Calculated properties

formula & system & functional & remark & surface segregation energy from a substitutional site in bulk Cu, solute left at its as-cleaved site (negative if bound) [eV] \\
\hline
iron at the Σ5 (210)[001] symmetric tilt grain boundary in fcc copper & one segregated atom for every 0.86 nm² of boundary & DFT-r2SCAN & not checked against measurements & 0.13 \\